First-principles data

With r²SCAN, we obtain for Ca2 Ga2 Ge1 O7 in No. 4 a volume of 13.4 Å³/atom.
With the study of a defect (r²SCAN, against HSE06's band edges, with one trapped carrier's self-interaction removed), we obtain for the Be_i defect in In2 O6 W1 in No. 19 a defect's formation energy in mid-gap, under the growth that favours it of -0.56 eV and an interstitial's formation energy in mid-gap, from its element of -4.22 eV.
Calculations on S1 Te1 Zn2 in No. 33 with r²SCAN+rVV10 yield a formation energy of -0.72 eV/atom.
Calculations on MgOsO4 in Cmmm with r²SCAN yield a formation energy of -1.73 eV/atom.